| Formula | Method | Remark | E_bind (neutral pair from neutral constituents, > 0 is attractive) [eV] |
|---|---|---|---|
| free-standing 2H-WS2 monolayer containing Hf_W beside V_S | rev-vdW-DF2 | not checked against measurements | 0.08 |
| N on S's site beside a vacancy of S across the layer in free-standing monolayer 2H-MoS2 | r²SCAN+rVV10 | not checked against measurements | 0.89 |